DFT results

Within r2SCAN, an O atom (bonded to 2 In, 1 Ga and 1 Zn; 3.55 Å from the defect) at an O vacancy (charge +2; the missing O was bonded to 2 In and 2 Zn; nearest metals Zn at 2.2 Å, Zn at 2.7 Å, In at 2.9 Å, Ga at 3.1 Å and Ga at 3.1 Å) in amorphous phase of In-Ga-Zn-O with 3:1:1 cation stoichiometry (remark: such values missed their lab check; a learned potential made the glass) is found to have a quadrupole coupling C_Q of ¹⁷O of -2.69 MHz and a field-gradient asymmetry η of 0.10.
Within HSE06 on r²SCAN geometries, an O atom (bonded to 2 In, 1 Ga and 1 Zn; 3.96 Å from the defect) at interstitial H (charge +1; as a hydroxyl; nearest metals Zn at 2.3 Å, Ga at 2.4 Å, Zn at 2.4 Å, In at 2.6 Å and Zn at 2.7 Å) in non-crystalline InGaZnO4 formed by cooling at 3 kelvin per picosecond (remark: such values missed their lab check; a learned potential made the glass; the sign means little, as η is near 1) is found to have a quadrupole coupling C_Q of ¹⁷O of -3.51 MHz.
Within LAK on r²SCAN geometries, an O atom (bonded to 2 In and 1 Zn; 2.69 Å from the defect) at an O vacancy (charge +2; the missing O was bonded to 1 In, 1 Ga and 2 Zn; nearest metals Ga at 2.0 Å, Zn at 2.1 Å, Zn at 2.6 Å, In at 2.7 Å and Zn at 3.2 Å) in amorphous phase of In-Ga-Zn-O with 1:1:4 cation stoichiometry (remark: such values missed their lab check; a learned potential made the glass; includes a lasting rearrangement of the glass) is found to have a quadrupole coupling C_Q of ¹⁷O of 4.36 MHz.
An O atom (bonded to 2 In and 2 Zn; 3.07 Å from the defect) at interstitial H (charge -1; as H on metal; nearest metals Zn at 1.6 Å, In at 2.1 Å, In at 2.3 Å, Zn at 2.6 Å and Zn at 3.1 Å) in In-Zn-O in the amorphous phase (In:Zn at. ratio 1:1) was studied in r2SCAN (remark: such values missed their lab check; a learned potential made the glass; usually not the lowest form at this charge; includes a lasting rearrangement of the glass), where its quadrupole coupling C_Q of ¹⁷O equals 4.41 MHz and its field-gradient asymmetry η equals 0.24.
An O atom (neighbours Zn at 2.02 Å (which has 4 O), Zn at 2.04 Å (4 O), In at 2.12 Å (5 O), Zn at 2.21 Å (5 O); 2.69 Å from the defect) at an O vacancy (charge +2; the missing O was bonded to 2 In and 1 Zn; nearest metals Zn at 2.1 Å, In at 2.2 Å, In at 2.3 Å, In at 3.3 Å and Zn at 3.5 Å) in amorphous phase of In-Ga-Zn-O with 2:1:3 cation stoichiometry was studied in r2SCAN (remark: such values missed their lab check; a learned potential made the glass), where its quadrupole coupling C_Q of ¹⁷O equals 1.43 MHz and its field-gradient asymmetry η equals 0.18.
Within LAK on r²SCAN geometries, an O atom (bonded to 2 Ga and 1 Zn at 1.84 to 1.98 Å) in Ga-Zn-O in the amorphous phase (Ga:Zn at. ratio 1:1) (defect-free, quenched sample 2) (remark: such values missed their lab check; a learned potential made the glass) is found to have a quadrupole coupling C_Q of ¹⁷O of 4.25 MHz.
Within LAK on r²SCAN geometries, an O atom (bonded to 2 In, 1 Ga and 1 Zn; 3.23 Å from the defect) at interstitial H (charge +1; as a hydroxyl; nearest metals In at 2.5 Å, Zn at 2.7 Å, In at 2.8 Å, Ga at 2.9 Å and In at 3.1 Å) in amorphous In-Ga-Zn oxide (In:Ga:Zn = 2:1:2) (remark: such values missed their lab check; a learned potential made the glass) is found to have a quadrupole coupling C_Q of ¹⁷O of -2.04 MHz.
An O atom (bonded to 1 In and 3 Zn; 3.31 Å from the defect) at an O vacancy holding two H (charge +2; as one H on metal and a hydroxyl; the missing O was bonded to 3 In and 1 Zn; nearest metals Zn at 2.1 Å, In at 2.1 Å, In at 2.2 Å, In at 2.7 Å and Zn at 2.8 Å) in In-Zn-O in the amorphous phase (In:Zn at. ratio 1:3) was studied in HSE06 on r²SCAN geometries (remark: such values missed their lab check; a learned potential made the glass), where its quadrupole coupling C_Q of ¹⁷O equals 1.34 MHz.
An O atom (bonded to 4 In; 2.72 Å from the defect) at an O vacancy (charge +2; the missing O was bonded to 4 In; nearest metals In at 2.1 Å, In at 2.2 Å, In at 2.9 Å, In at 3.0 Å and In at 3.9 Å) in amorphous-phase In2O3 was studied in HSE06 on r²SCAN geometries (remark: such values missed their lab check; a learned potential made the glass), where its quadrupole coupling C_Q of ¹⁷O equals 1.29 MHz.
An O atom (bonded to 3 In; 2.67 Å from the defect) at interstitial H (charge -1; as a hydroxyl; nearest metals In at 2.3 Å, Zn at 2.4 Å, In at 2.5 Å, Zn at 2.5 Å and In at 2.7 Å) in amorphous phase of In-Ga-Zn-O with 4:1:1 cation stoichiometry was studied in HSE06 on r²SCAN geometries (remark: such values missed their lab check; a learned potential made the glass; it may ionize in a larger cell; metals trap two of the electrons, and in HSE06 such forms are almost never as stable as charge +1), where its quadrupole coupling C_Q of ¹⁷O equals 4.32 MHz.
Within HSE06 on r²SCAN geometries, an O atom (bonded to 1 In, 1 Ga and 2 Zn; 3.74 Å from the defect) at interstitial H (charge +1; as a hydroxyl; nearest metals Ga at 2.5 Å, In at 2.7 Å, In at 3.0 Å, In at 3.3 Å and Zn at 3.5 Å) in amorphous In-Ga-Zn oxide (In:Ga:Zn = 2:1:1) (remark: such values missed their lab check; a learned potential made the glass) is found to have a quadrupole coupling C_Q of ¹⁷O of -2.35 MHz.
Within r2SCAN, an O atom (bonded to 1 Ga and 2 Zn; 3.49 Å from the defect) at interstitial H (charge +1; as a hydroxyl; nearest metals Zn at 2.6 Å, In at 2.7 Å, In at 2.7 Å, In at 2.9 Å and Zn at 2.9 Å) in amorphous phase of In-Ga-Zn-O with 5:1:6 cation stoichiometry (remark: such values missed their lab check; a learned potential made the glass; the sign means little, as η is near 1) is found to have a quadrupole coupling C_Q of ¹⁷O of -5.10 MHz and a field-gradient asymmetry η of 1.
An O atom (bonded to 1 In and 3 Zn at 1.97 to 2.34 Å) in amorphous phase of In-Ga-Zn-O with 2:3:1 cation stoichiometry (defect-free, quenched sample 2) was studied in r²SCAN with semicore states (remark: such values missed their lab check; a learned potential made the glass), where its quadrupole coupling C_Q of ¹⁷O equals -3.00 MHz.
Within r²SCAN with semicore states, an O atom (bonded to 1 Ga and 3 Zn at 1.87 to 2.47 Å) in Ga-Zn-O in the amorphous phase (Ga:Zn at. ratio 1:2) (defect-free, quenched sample 2) (remark: such values missed their lab check; a learned potential made the glass) is found to have a quadrupole coupling C_Q of ¹⁷O of -3.54 MHz.
An O atom (bonded to 3 Ga; 2.87 Å from the defect) at an O vacancy holding one H (charge +1; as H on metal; the missing O was bonded to 2 Ga and 2 Zn; nearest metals Ga at 1.8 Å, Ga at 2.3 Å, Zn at 2.3 Å, Zn at 2.5 Å and Zn at 3.2 Å) in amorphous phase of In-Ga-Zn-O with 1:3:6 cation stoichiometry was studied in LAK on r²SCAN geometries (remark: such values missed their lab check; a learned potential made the glass), where its quadrupole coupling C_Q of ¹⁷O equals 5.39 MHz.
An O atom (bonded to 1 In and 3 Zn; 3.31 Å from the defect) at an O vacancy (charge 0; the missing O was bonded to 2 In, 1 Ga and 1 Zn; nearest metals In at 1.4 Å, Ga at 1.6 Å, In at 2.5 Å, Zn at 2.6 Å and Ga at 3.7 Å) in amorphous phase of In-Ga-Zn-O with 1:3:2 cation stoichiometry was studied in HSE06 on r²SCAN geometries (remark: such values missed their lab check; a learned potential made the glass), where its quadrupole coupling C_Q of ¹⁷O equals -3.12 MHz.
An O atom (bonded to 4 Ga; 2.92 Å from the defect) at interstitial H (charge -1; as H on metal; nearest metals Ga at 1.5 Å, Ga at 2.9 Å, Ga at 2.9 Å, Ga at 3.0 Å and Ga at 3.0 Å) in amorphous-phase Ga2O3 was studied in HSE06 on r²SCAN geometries (remark: such values missed their lab check; a learned potential made the glass; usually not the lowest form at this charge; includes a lasting rearrangement of the glass), where its quadrupole coupling C_Q of ¹⁷O equals 3.17 MHz.
Within LAK on r²SCAN geometries, an O atom (bonded to 3 Ga; 3.13 Å from the defect) at an O vacancy (charge 0; the missing O was bonded to 2 Ga and 1 Zn; nearest metals Zn at 1.6 Å, Ga at 1.6 Å, Ga at 1.6 Å, Ga at 3.1 Å and Ga at 3.3 Å) in amorphous phase of In-Ga-Zn-O with 1:2:1 cation stoichiometry (remark: such values missed their lab check; a learned potential made the glass) is found to have a quadrupole coupling C_Q of ¹⁷O of 4.35 MHz.
Within LAK on r²SCAN geometries, an O atom (bonded to 1 In, 1 Ga and 1 Zn; 3.17 Å from the defect) at interstitial H (charge -1; as H on metal; nearest metals Zn at 1.8 Å, In at 1.9 Å, In at 2.8 Å, Zn at 3.1 Å and Ga at 3.3 Å) in amorphous phase of In-Ga-Zn-O with 3:1:2 cation stoichiometry (remark: such values missed their lab check; a learned potential made the glass; usually not the lowest form at this charge; the sign means little, as η is near 1) is found to have a quadrupole coupling C_Q of ¹⁷O of -4.41 MHz.
Within r2SCAN, an O atom (bonded to 4 In; 3.21 Å from the defect) at interstitial H (charge +1; as a hydroxyl; nearest metals In at 2.6 Å, In at 2.7 Å, In at 2.8 Å, Ga at 2.9 Å and In at 3.5 Å) in In-Ga-O in the amorphous phase (In:Ga at. ratio 3:1) (remark: such values missed their lab check; a learned potential made the glass) is found to have a quadrupole coupling C_Q of ¹⁷O of -3.06 MHz and a field-gradient asymmetry η of 0.35.
An O atom (bonded to 3 Zn; 3.64 Å from the defect) at an O vacancy (charge 0; the missing O was bonded to 2 In and 2 Zn; nearest metals In at 1.5 Å, Zn at 1.9 Å, In at 2.6 Å, Zn at 3.0 Å and Zn at 3.0 Å) in In-Zn-O in the amorphous phase (In:Zn at. ratio 1:2) was studied in HSE06 on r²SCAN geometries (remark: such values missed their lab check; a learned potential made the glass), where its quadrupole coupling C_Q of ¹⁷O equals 4.78 MHz.
Within r2SCAN, an O atom (bonded to 2 In and 1 Ga; 2.70 Å from the defect) at interstitial H (charge -1; as a hydroxyl; nearest metals In at 2.6 Å, In at 2.7 Å, In at 2.8 Å, In at 2.8 Å and Zn at 3.1 Å) in amorphous phase of In-Ga-Zn-O with 4:2:3 cation stoichiometry (remark: such values missed their lab check; a learned potential made the glass; it may ionize in a larger cell; metals trap two of the electrons, and in HSE06 such forms are almost never as stable as charge +1; includes a lasting rearrangement of the glass) is found to have a quadrupole coupling C_Q of ¹⁷O of 5.15 MHz and a field-gradient asymmetry η of 0.57.
Within HSE06 on r²SCAN geometries, an O atom (bonded to 4 In; 3.46 Å from the defect) at an O vacancy (charge 0; the missing O was bonded to 2 In, 1 Ga and 1 Zn; nearest metals Ga at 1.8 Å, In at 2.1 Å, In at 2.1 Å, Zn at 2.5 Å and Ga at 3.5 Å) in amorphous phase of In-Ga-Zn-O with 5:1:3 cation stoichiometry (remark: such values missed their lab check; a learned potential made the glass) is found to have a quadrupole coupling C_Q of ¹⁷O of -2.26 MHz.
Within r²SCAN with semicore states, an O atom (bonded to 3 Ga at 1.88 to 1.95 Å) in amorphous Ga-Zn oxide (Ga:Zn = 2:1) (defect-free, quenched sample 1) (remark: such values missed their lab check; a learned potential made the glass) is found to have a quadrupole coupling C_Q of ¹⁷O of 6.76 MHz.